HfTi5N4O6 (Cm, No. 8), silicon-for-nitrogen substitution (site 1 of 4), site fraction 1/12
functional: GGA-PBEsol
total magnetic moment per cell: 1 Bohr magnetons
maximum site-projected spin moment: 0.257 Bohr magnetons

Cu2HgSiS4(100) (I-42m, No. 121), thickness t = 13.5 Å
functional: GGA-PBEsol
average nearest-neighbor distance: 2.230 Å
extent of the slab's atomic coordinates along the surface normal: 13.20 Å
shortest interatomic contact: 2.090 Å

MgNi2Ga, film with its surfaces parallel to the (110) planes, ca. 8 Å thick, outermost gallium exchanged for tin
functional: GGA-PBEsol
work function φ: 4.2 eV

Ba2LaRuO6 (P-1), Na substituting for Ba, 1 in 6
functional: LC-ωPBE
remark: not the ground state
computed highest occupied to lowest unoccupied eigenvalue gap: 5.300 eV
total magnetic moment per cell: 10 Bohr magnetons
maximum site-projected spin moment: 1.968 Bohr magnetons

GaMg3 (Pm-3m, No. 221)
functional: r²SCAN
a-axis length: 4.303 Å
mass per unit volume: 2.973 g/cm³
average nearest-neighbor distance: 3.043 Å
average nearest-neighbor distance around Mg (CN = 12): 3.043 Å

rhombohedral Ni3C, chlorine-for-carbon substitution, site fraction 1/8
functional: GGA-PBEsol
remark: doubtful: the average over energy may be far from the value at the Fermi level itself, and can even change the other way
density of states within about 0.4 eV of the Fermi energy: 0.636 states/eV per atom

AgCrTe2(10-10) (R-3m, No. 166), thickness t = 5.7 Å
functional: GGA-PBEsol
work function φ: 4.9 eV

Au13Cu3 (Amm2, No. 38), platinum-for-gold substitution (site 4 of 7), site fraction 1/26
functional: r²SCAN
a-axis length: 7.937 Å
b lattice parameter: 7.979 Å
lattice parameter c: 8.322 Å
doped-site bond distance d_avg, averaged over the 12 nearest neighbours: 2.863 Å
atomic volume change ΔΩ/Ω0: -0.456 %

MgZn2Te3(100) (I-4m2, No. 119), thickness t = 10.9 Å
functional: LDA
remark: doubtful: it includes the strain energy of another functional's geometry
γ_surf: 0.5 J m-2

Hf3Ru2Ir (P4/mmm, No. 123), neutral hafnium monovacancy (next to 8 Ru), pure-element reservoirs, 24-atom supercell
functional: r²SCAN-L
remark: doubtful: it includes the strain energy of another functional's geometry
defect formation enthalpy ΔHf: 3.0 eV

HfZr2TiN4(11-20) (P3m1, No. 156), thickness t = 6.2 Å
functional: GGA-PBEsol
work function φ: 3.8 eV

TaPt2S2Se4 (Cm, No. 8)
functional: rVV10
computed electronic band gap: 0.0 eV

α′-Ag3In (Pm-3m, No. 221), bismuth-for-indium substitution, site fraction 1/8
functional: GGA-PBEsol
remark: doubtful
ΔE_sub: 0.6 eV

Sc4TiIr5(110) (P4/mmm, No. 123), thickness t = 4.4 Å
functional: GGA-PBEsol
γ_surf: 1.9 J m-2

Cs2GeF2Cl4 (I4/mmm, No. 139)
functional: GGA-PBEsol
remark: doubtful
reciprocal of the direction-averaged inverse hole effective mass: 1.522 m0

Ni14GaAl (P4/mmm, No. 123), neutral nickel monovacancy (site 4 of 5), pure-element reservoirs, 32-atom supercell
functional: r²SCAN
defect formation enthalpy ΔHf: 1.7 eV